triclinic BaB2SiS6 (P1, triclinic) by DSH => calculated E_g 4.33 eV